With a constant relaxation time in r2SCAN with spin-orbit coupling, we obtain for SrCd₂Sb₂ [P-3m1, No. 164] (temperature: 300, doping: 20) a Seebeck coefficient with 10²⁰ electrons per cm³ at 300 K from the bands alone of -39 μV/K and a Seebeck coefficient with 10²⁰ holes per cm³ at 300 K from the bands alone of 79 μV/K.

Calculations on sulvanite (Cu₃VS₄) (temperature: 300, doping: 20) with a constant relaxation time in r2SCAN yield a Seebeck coefficient with 10²⁰ electrons per cm³ at 300 K from the bands alone of -286 μV/K and a Seebeck coefficient with 10²⁰ holes per cm³ at 300 K from the bands alone of 210 μV/K.

With a constant relaxation time in r2SCAN with spin-orbit coupling, we obtain for hexagonal antiperovskite Ba3SbN [P63/mmc] (temperature: 300, doping: 20) a Seebeck coefficient with 10²⁰ electrons per cm³ at 300 K from the bands alone of -109 μV/K and a Seebeck coefficient with 10²⁰ holes per cm³ at 300 K from the bands alone of 71 μV/K.

Calculations on LiBiTe₂ [R-3m, No. 166] (temperature: 300, doping: 20) with a constant relaxation time in r2SCAN with spin-orbit coupling yield a Seebeck coefficient with 10²⁰ electrons per cm³ at 300 K from the bands alone of -70 μV/K and a Seebeck coefficient with 10²⁰ holes per cm³ at 300 K from the bands alone of 165 μV/K.

Calculations on In₂TeSe₄ [I4/m, No. 87] (temperature: 300, doping: 20) with a constant relaxation time in r2SCAN with spin-orbit coupling yield a Seebeck coefficient with 10²⁰ electrons per cm³ at 300 K from the bands alone of -85 μV/K and a Seebeck coefficient with 10²⁰ holes per cm³ at 300 K from the bands alone of 349 μV/K.

With a constant relaxation time in r2SCAN with spin-orbit coupling, we obtain for half-Heusler HfNiSn (temperature: 300, doping: 20) a Seebeck coefficient with 10²⁰ electrons per cm³ at 300 K from the bands alone of -168 μV/K and a Seebeck coefficient with 10²⁰ holes per cm³ at 300 K from the bands alone of 194 μV/K.